Simulation summary

Crystal	Space group	Case	Method	Remark	Result	observed
Zr2VFe3	R-3m	-	PET-OMat-S (machine-learned potential)	-	volume per atom 14.7 Å3/atom	-
Ca2 N1 P1 Sr1	#123	-	WC	-	volume per atom 22.1 Å3/atom	-
Pt3 V2 Zn1	#123	uniaxial [001] strain of +1.5%, laterally clamped	r2SCAN	without LO-TO splitting	highest-frequency Γ mode without LO–TO splitting 299 1/cm	-
Al2 C2 Mo1 Ta3	#156	-	r2SCAN	-	volume per atom 14.0 Å3/atom	-
Ge1 Si3	#115	-	PBEsol	doubtful	lattice thermal conductivity at 300 K, averaged over x, y and z 65.99 W/mK; lattice thermal conductivity κ_⊥ (normal to c) at 300 K 71.57 W/mK; κ_L,c(300 K) 54.84 W/mK; directionally averaged lattice thermal conductivity at 300 K without isotope scattering 72.91 W/mK	Si0.75Ge0.25 (alloy, amorphous): thermal conductivity = 0.76 W/(m K) (film, differential 3-omega), thermal conductivity = 0.76 W/(m K) (298 K, sputtered film, out-of-plane)
Ir1 Pd1	#123	-	HISS	-	theoretical bandgap energy 0.00 eV	-
As2 In5 P2 Sb1	#44	-	B3LYP	-	theoretical smallest valence-to-conduction band gap at the same k-point 0.628 eV	-
Al3 As2 In1 N2	#156	under an applied pressure of 10 GPa	HSE06	without LO-TO splitting	highest-frequency Γ mode without LO–TO splitting 757 1/cm	-
Al3 As1 In3 Sb5	#156	-	r2SCAN	-	lowest Γ-point phonon frequency excluding acoustic modes (imaginary reported as negative) 25.70 1/cm; lattice thermal conductivity at 300 K, averaged over x, y and z 13.06 W/mK; lattice thermal conductivity κ_⊥ (normal to c) at 300 K 15.79 W/mK; directionally averaged lattice thermal conductivity at 300 K without isotope scattering 13.21 W/mK	-
Hg2 Mg2 Se3 Te1	#160	at the lattice parameters of Cd2Hg2Se3Te	PBEsol	without LO-TO splitting	highest-frequency Γ mode without LO–TO splitting 290 1/cm	-
Ba2 La1 Pt3 Sn3	#155	-	HSE06	-	average DOS within approximately ±0.4 eV of the Fermi level 0.539 states/eV per atom; maximum phonon frequency at Γ (simulation cell) 174.5 1/cm	-
La3Sn2Ga	P-3m1	-	PBEsol	-	average DOS within approximately ±0.2 eV of the Fermi level 0.908 states/eV per atom	-